Relaxed structures from a DFT study of these cases:
- an O dangling bond (backed by one Ge) with Cl in place of the O near the interface of GeO2 on Ge(001)
- an O dangling bond (backed by one Ge) near the interface of GeO2 on Ge(001)

They can include metastable forms and reference structures, such as a clean host or a free molecule. Learned potentials proposed many of the starting structures, and made any amorphous part.

A periodic cell (ClGe124H5O62), relaxed in r2SCAN:
192
Lattice="11.3532 0 0 0 11.3532 0 0.4811 -0.3806 28.5721" pbc="T T T"
O 1.293 0.865 0.056
O 4.947 4.851 0.107
H 4.32 9.322 0.07
O 5.748 0.595 0.574
O 3.119 2.81 0.821
O 8.538 8.209 0.799
H 11.111 5.42 1
Ge 7.176 1.361 1.327
Ge 2.013 7.437 1.276
Ge 9.717 9.463 1.303
Ge 1.959 1.629 1.496
Ge 4.238 4.021 1.504
Ge 10.156 4.358 1.544
Ge 3.842 9.177 1.496
Ge 7.414 7.098 1.675
Ge 0.173 8.401 2.643
Ge 2.914 5.631 2.747
Ge 8.573 11.18 2.653
Ge 0.156 2.749 2.769
Ge 5.887 2.795 2.83
Ge 3.052 11.175 2.754
Ge 5.708 8.354 2.868
Ge 8.722 5.596 3.04
Ge 10.045 1.255 4.091
Ge 4.487 1.26 4.184
Ge 1.531 4.197 4.202
Ge 1.5 9.869 4.159
Ge 7.167 9.854 4.182
Ge 7.238 4.164 4.321
Ge 4.371 6.9 4.279
Ge 10.202 7.053 4.266
Ge 3.006 2.727 5.543
Ge 8.688 2.683 5.604
Ge 2.94 8.414 5.587
Ge 8.664 8.457 5.576
Ge 11.445 11.252 5.594
Ge 5.795 5.544 5.715
Ge 0.184 5.587 5.689
Ge 5.848 11.255 5.676
Ge 1.553 1.33 6.97
Ge 10.086 4.136 7.03
Ge 7.257 7.024 7.013
Ge 4.385 9.818 7.019
Ge 7.279 1.307 7.073
Ge 4.383 4.101 7.074
Ge 1.592 7 7.084
Ge 10.053 9.845 7.052
Ge 2.964 -0.094 8.397
Ge 0.168 2.732 8.439
Ge 8.656 5.579 8.411
Ge 5.828 8.417 8.443
Ge 8.671 -0.101 8.505
Ge 5.837 2.712 8.469
Ge 2.999 5.563 8.49
Ge 11.486 8.411 8.454
Ge 4.383 1.295 9.847
Ge 7.254 4.177 9.843
Ge 1.579 9.834 9.835
Ge 10.12 1.322 9.888
Ge 1.566 4.137 9.894
Ge 4.442 6.988 9.884
Ge 10.062 6.976 9.86
Ge 7.228 9.829 9.897
Ge 8.697 2.792 11.248
Ge 0.192 -0.124 11.277
Ge 5.766 -0.115 11.283
Ge 3.01 2.717 11.3
Ge 5.844 5.552 11.298
Ge 11.485 5.566 11.279
Ge 3.012 8.439 11.261
Ge 8.654 8.391 11.295
Ge 7.193 1.397 12.571
Ge 1.581 7.007 12.634
Ge 1.625 1.255 12.717
Ge 4.414 4.154 12.732
Ge 10.098 4.163 12.743
Ge 7.232 6.972 12.727
Ge 10.123 9.808 12.674
Ge 4.378 9.835 12.77
Ge 8.621 -0.036 13.874
Ge 5.842 2.726 14.14
Ge 11.572 2.688 14.075
Ge 2.961 5.606 14.082
Ge 5.781 8.371 14.146
Ge 11.58 8.388 14.12
Ge 8.678 5.607 14.161
Ge 2.989 -0.118 14.275
Ge 10.069 1.24 15.349
Ge 7.316 9.864 15.309
Ge 1.629 4.118 15.49
Ge 7.255 4.169 15.556
Ge 4.274 7.02 15.613
Ge 10.182 6.969 15.563
Ge 4.52 1.265 15.652
Ge 1.558 9.768 15.724
Ge 9.171 8.953 16.567
Ge 8.947 2.874 16.744
Ge 10.896 10.769 16.715
Ge 6.029 -0.224 16.897
Ge 3.339 3.039 16.917
Ge 11.354 5.264 16.885
Ge 5.644 5.465 16.879
O 10.087 4.098 17.281
Ge 2.956 8.391 17.282
O 4.5 4.254 17.52
H 6.912 0.623 17.81
H 0.577 5.605 18.239
O 6.378 6.464 18.164
O 8.417 8.842 18.183
O 10.834 0.162 18.341
O 8.495 2.137 18.296
O 2.529 2.483 18.398
Ge 4.705 9.727 18.386
O 2.113 7.394 18.568
O 3.965 -0.253 19.239
O 10.69 7.478 19.324
O 6.822 3.934 19.516
O 5.518 8.758 19.645
O 1.139 9.705 19.634
Ge 6.376 7.236 19.74
Ge 9.221 8.4 19.667
Ge 8.313 3.019 19.783
Ge 0.976 7.971 19.785
Ge 11.124 10.773 19.887
Ge 2.666 2.982 20.064
O 9.712 3.996 20.128
O 3.928 4.163 20.276
O 7.978 7.474 20.447
O 1.204 3.805 20.519
O 9.763 9.841 20.512
Ge 5.591 4.412 20.689
Ge 4.018 0.241 20.901
O 5.681 6.14 20.928
O 11.598 0.688 20.951
O 2.947 1.602 21.097
O 8.116 1.884 21.096
O 5.66 0.689 21.305
Ge 11.002 3.893 21.3
O 1.255 7.566 21.463
O 3.526 10.247 21.881
Ge 6.663 1.891 22.072
O 6.009 3.518 22.133
O 10.896 5.405 22.125
O 10.691 2.708 22.533
Ge 11.264 1.068 22.621
O 5.724 8.455 22.584
Ge 0.444 6.723 22.783
O 10.071 -0.029 23.21
Ge 4.439 9.521 23.173
O 10.476 7.564 23.62
O 1.313 0.955 23.67
O 7.074 1.495 23.704
O 7.729 6.47 23.719
Ge 6.143 7.228 23.792
Cl 3.717 3.106 23.883
O 1.728 6.256 23.881
O 4.708 6.196 23.964
O 3.236 8.647 24.089
O 5.05 10.861 24.123
Ge 3.207 6.954 24.543
Ge 6.601 0.097 24.632
Ge 9.257 6.763 24.624
O 7.958 10.34 24.63
Ge 2.002 2.196 24.695
O 0.819 3.46 24.837
Ge 9.562 -0.291 24.87
O 10.013 5.273 25.15
O 6.055 8.286 25.201
O 10.566 9.788 25.497
H 9.557 0.962 25.721
Ge 11.197 4.307 25.999
O 8.762 7.682 26.048
O 2.548 1.466 26.17
O 6.453 0.682 26.277
O 3.079 6.764 26.28
Ge 7.114 8.041 26.556
O 1.738 10.007 26.605
O 10.342 3.015 26.828
O 11.721 7.642 26.934
Ge 11.488 9.37 26.893
Ge 2.611 0.044 27.16
O 0.925 5.047 27.17
O 6.405 6.624 27.284
Ge 1.727 6.61 27.411
O 4.217 10.763 27.401
O 6.927 9.476 27.54
Ge 5.948 10.954 27.543
O 8.068 4.334 27.679
Ge 9.314 3.222 28.242
O 10.704 9.885 28.374
O 8.586 1.638 28.537
Ge 6.908 5.413 28.45

A periodic cell (ClGe124H5O62), relaxed in HSE06:
192
Lattice="11.3532 0 0 0 11.3532 0 0.4811 -0.3806 28.5721" pbc="T T T"
O 8.129 2.023 0.011
O 1.316 0.889 0.056
O 4.952 4.87 0.146
H 4.304 9.339 0.087
O 5.775 0.576 0.571
O 8.548 8.225 0.833
O 3.123 2.818 0.858
H 11.133 5.429 1.021
Ge 7.178 1.352 1.342
Ge 2.014 7.43 1.291
Ge 9.729 9.47 1.329
Ge 1.962 1.635 1.508
Ge 4.241 4.026 1.527
Ge 3.838 9.178 1.518
Ge 10.167 4.368 1.554
Ge 7.422 7.106 1.681
Ge 0.176 8.398 2.659
Ge 8.577 11.182 2.674
Ge 0.158 2.751 2.779
Ge 5.886 2.787 2.841
Ge 2.916 5.635 2.765
Ge 3.046 11.177 2.77
Ge 5.712 8.354 2.879
Ge 8.723 5.598 3.048
Ge 10.049 1.259 4.103
Ge 4.484 1.259 4.195
Ge 1.531 4.198 4.213
Ge 1.499 9.868 4.171
Ge 7.167 9.854 4.194
Ge 7.24 4.162 4.326
Ge 4.373 6.903 4.291
Ge 10.204 7.052 4.278
Ge 3.007 2.729 5.55
Ge 8.691 2.686 5.611
Ge 2.942 8.417 5.594
Ge 8.665 8.458 5.583
Ge 11.446 11.253 5.603
Ge 5.797 5.543 5.72
Ge 0.184 5.587 5.698
Ge 5.848 11.255 5.685
Ge 1.555 1.331 6.974
Ge 10.087 4.137 7.036
Ge 7.259 7.024 7.016
Ge 4.386 9.819 7.026
Ge 7.28 1.309 7.077
Ge 4.384 4.102 7.079
Ge 1.594 7.002 7.089
Ge 10.052 9.846 7.058
Ge 2.965 -0.091 8.4
Ge 0.17 2.733 8.442
Ge 8.658 5.582 8.414
Ge 5.831 8.418 8.444
Ge 8.671 -0.099 8.508
Ge 5.839 2.714 8.472
Ge 3 5.564 8.492
Ge 11.487 8.412 8.456
Ge 4.384 1.298 9.848
Ge 7.255 4.18 9.843
Ge 1.58 9.837 9.835
Ge 10.121 1.324 9.888
Ge 1.568 4.138 9.894
Ge 4.443 6.989 9.883
Ge 10.063 6.979 9.862
Ge 7.229 9.829 9.898
Ge 8.699 2.795 11.245
Ge 0.192 -0.122 11.275
Ge 5.767 -0.114 11.281
Ge 3.011 2.72 11.3
Ge 5.843 5.554 11.295
Ge 11.487 5.569 11.277
Ge 3.015 8.441 11.256
Ge 8.656 8.396 11.296
Ge 7.196 1.399 12.563
Ge 1.585 7.01 12.627
Ge 1.626 1.256 12.713
Ge 4.415 4.157 12.729
Ge 10.101 4.165 12.738
Ge 7.232 6.975 12.721
Ge 10.125 9.812 12.675
Ge 4.378 9.837 12.765
Ge 8.622 -0.03 13.872
Ge 5.845 2.725 14.128
Ge 11.574 2.691 14.069
Ge 2.963 5.611 14.077
Ge 8.679 5.609 14.148
Ge 5.782 8.374 14.139
Ge 11.585 8.392 14.11
Ge 2.989 -0.117 14.267
Ge 10.068 1.251 15.346
Ge 7.314 9.87 15.301
Ge 1.628 4.122 15.482
Ge 7.255 4.17 15.54
Ge 10.184 6.974 15.542
Ge 4.519 1.267 15.636
Ge 4.276 7.027 15.606
Ge 1.558 9.77 15.713
Ge 9.178 8.959 16.546
Ge 8.946 2.885 16.742
Ge 10.9 10.776 16.703
Ge 6.024 -0.218 16.889
Ge 3.342 3.038 16.899
Ge 11.349 5.271 16.868
Ge 5.647 5.464 16.86
O 10.079 4.115 17.26
Ge 2.955 8.396 17.27
O 4.507 4.249 17.482
H 6.91 0.633 17.797
O 6.393 6.438 18.148
H 0.581 5.625 18.215
O 8.439 8.832 18.159
O 10.852 0.146 18.335
O 8.488 2.154 18.289
O 2.556 2.473 18.382
Ge 4.704 9.729 18.378
O 2.11 7.4 18.547
O 10.694 7.477 19.316
O 3.98 11.083 19.257
O 6.826 3.932 19.527
Ge 9.226 8.395 19.646
O 5.528 8.736 19.598
O 1.135 9.688 19.626
Ge 6.385 7.223 19.711
Ge 8.311 3.02 19.781
Ge 0.977 7.961 19.771
Ge 11.134 10.763 19.879
Ge 2.675 2.975 20.043
O 9.713 3.981 20.135
O 3.931 4.155 20.255
O 7.981 7.472 20.415
O 1.198 3.772 20.478
O 9.767 9.835 20.483
Ge 5.586 4.413 20.679
Ge 4.03 0.24 20.909
O 5.681 6.138 20.896
O 11.625 0.649 20.96
O 2.972 1.608 21.079
O 8.103 1.894 21.094
O 5.661 0.697 21.319
Ge 11.015 3.877 21.285
O 1.24 7.553 21.445
O 3.546 10.26 21.904
Ge 6.66 1.902 22.073
O 5.994 3.518 22.119
O 10.935 5.377 22.123
O 10.72 2.684 22.508
Ge 11.307 1.056 22.621
O 5.72 8.447 22.591
Ge 0.448 6.716 22.772
O 10.139 -0.046 23.236
Ge 4.454 9.523 23.188
O 10.47 7.532 23.609
O 1.36 0.987 23.658
O 7.061 1.518 23.707
O 7.724 6.459 23.71
Ge 6.142 7.217 23.784
Cl 3.723 3.157 23.915
O 1.738 6.28 23.865
O 4.704 6.201 23.967
O 3.261 8.649 24.107
O 5.083 10.851 24.132
Ge 3.21 6.958 24.547
Ge 6.616 0.118 24.637
Ge 9.249 6.743 24.612
O 7.977 10.377 24.618
Ge 2.022 2.216 24.705
Ge 9.584 -0.289 24.878
O 0.817 3.451 24.866
O 10.011 5.268 25.158
O 6.067 8.266 25.19
O 10.537 9.782 25.555
H 9.585 0.975 25.713
Ge 11.189 4.305 26.009
O 8.747 7.659 26.029
O 2.577 1.478 26.167
O 6.463 0.675 26.285
O 3.064 6.753 26.277
Ge 7.112 8.028 26.548
O 1.724 10.062 26.593
O 10.334 3.026 26.845
Ge 11.503 9.392 26.923
O 11.755 7.675 26.983
Ge 2.626 0.067 27.163
O 0.902 5.066 27.174
O 6.415 6.619 27.291
Ge 1.733 6.607 27.423
O 4.224 10.776 27.408
O 6.911 9.463 27.518
Ge 5.953 10.947 27.544
O 8.06 4.319 27.719
Ge 9.318 3.222 28.261
O 10.745 9.893 28.417
Ge 6.909 5.417 28.461
